Calculated properties

| compound | space group | method | remark | energy of formation [eV/atom] |
|---|---|---|---|---|
| SrPbHf₂Si₆O₁₈ | P312, #149 | PBEsol | - | -3.0 |
| Al₃P₂As | P3m1, #156 | TPSS | doubtful: it includes the strain energy of another functional's geometry | -0.6 |